Calculated properties

Within r2SCAN meta-GGA, MgAl2O4 spinel (Fd-3m, no. 227) is found to have a formation energy per atom of -3.25 eV per atom. In experiments on MgAl2O4 (Fd-3m), the formation enthalpy is -2299.9 kJ/mol (298 K). Within r²SCAN+rVV10, TiNiAs2 (P-3m1) is found to have a formation energy per atom of -0.69 eV per atom. Sr3Ca2O5 (P63/mmc, no. 194) was studied in r2SCAN meta-GGA, where its formation energy per atom equals -3.03 eV per atom. In4WO5 (P21/c, no. 14) was studied in r2SCAN meta-GGA, where its formation energy per atom equals -1.51 eV per atom. rutile MgF2 (P42/mnm) was studied in r²SCAN+U, where its formation energy per atom equals -3.85 eV per atom. In experiments on it, the formation enthalpy is -1102 kJ/mol, or -3.807 eV/atom (sellaite, 298 K). Al2WO5 (Pnnm, no. 58) was studied in r2SCAN meta-GGA, where its formation energy per atom equals -2.77 eV per atom. Cs2NiCoO4 (P-1) was studied in r²SCAN+U, where its formation energy per atom equals -1.27 eV per atom. PrCuO3 (Pnma) was studied in r²SCAN+U, where its formation energy per atom equals -2.21 eV per atom. Within r²SCAN+rVV10, Ho2(SO4)3 (P2/c, no. 13) is found to have a formation energy per atom of -2.33 eV per atom. Al3CO2 (P3, no. 143) was studied in r²SCAN+rVV10, where its formation energy per atom equals -1.83 eV per atom. CoNi2Cu2 (R-3m, no. 166) was studied in r2SCAN meta-GGA, where its formation energy per atom equals 0.01 eV per atom. MnGaAlTe3Se (Pmn21, no. 31) was studied in r²SCAN+rVV10, where its formation energy per atom equals -0.57 eV per atom. Sn2VO6 (P21/c, no. 14) was studied in r²SCAN+U+rVV10, where its formation energy per atom equals -2.13 eV per atom. LaGeNbSe5 (P4/nmm, no. 129) was studied in r²SCAN+rVV10, where its formation energy per atom equals -0.85 eV per atom. Within r2SCAN meta-GGA, CaNi3Se4 (Imm2, no. 44) is found to have a formation energy per atom of -0.80 eV per atom. Within r²SCAN+rVV10, ZnAlPO (P1, no. 1) is found to have a formation energy per atom of -1.52 eV per atom. CeTiGe2 (I41/amd, no. 141) was studied in r2SCAN meta-GGA, where its formation energy per atom equals -0.70 eV per atom. PdIn2GeTe5 (P21, no. 4) was studied in r²SCAN+rVV10, where its formation energy per atom equals -0.29 eV per atom. Ti3Mn8Sn5 (Pm-3m, no. 221) was studied in r2SCAN meta-GGA, where its formation energy per atom equals -0.15 eV per atom. Fe2RuPdP4 (P21/m, no. 11) was studied in r²SCAN+rVV10, where its formation energy per atom equals -0.46 eV per atom. Ba2WPN5 (Pnma) was studied in r2SCAN meta-GGA, where its formation energy per atom equals -1.00 eV per atom. Within vdW-DF-cx, PdS2O7 (P21/c, no. 14) is found to have a formation energy per atom of -0.99 eV per atom. Within r2SCAN meta-GGA, InTi4N5 (C2/m, no. 12) is found to have a formation energy per atom of -1.56 eV per atom. Within r²SCAN+rVV10, Ag5AlS4 (P21, no. 4) is found to have a formation energy per atom of -0.38 eV per atom. Within r2SCAN meta-GGA, MnFeHfN3 (Pmm2, no. 25) is found to have a formation energy per atom of -0.88 eV per atom. BeSiP2 (I-42d) was studied in LAK, where its formation energy per atom equals -0.45 eV per atom. Within r²SCAN+rVV10, Bi4TeS5 (Pnma, no. 62) is found to have a formation energy per atom of -0.38 eV per atom. La2PtGe2 (I41/amd, no. 141) was studied in r2SCAN meta-GGA, where its formation energy per atom equals -1.06 eV per atom. Within r2SCAN meta-GGA, BaScF (I4/mmm, no. 139) is found to have a formation energy per atom of -2.02 eV per atom. Mn4Ir3Al4 (I4mm, no. 107) was studied in r2SCAN meta-GGA, where its formation energy per atom equals -0.59 eV per atom. CrSnF7 (Imma, no. 74) was studied in r²SCAN+U+rVV10, where its formation energy per atom equals -2.79 eV per atom. Within r2SCAN meta-GGA, CdAu2GeTe4 (I-42m) is found to have a formation energy per atom of -0.15 eV per atom.